DFT (r2SCAN) gives SrNiOsP2 (I-4m2) a DOS(EF) (with SOC) of 0.58 per eV per atom.